Computed values

Q: What does r2SCAN give for the Nb-Sn pair (Nb(Hf)–Sn(Hf)) in monoclinic HfO₂ (lowest-energy configuration for each charge state) (remark: not checked against measurements)?
A: The relaxation volume (charge -2, Fermi level at the valence band top) is 14.0 Å³ and the relaxation volume (charge -2, Fermi level at the conduction band bottom) is 12.2 Å³.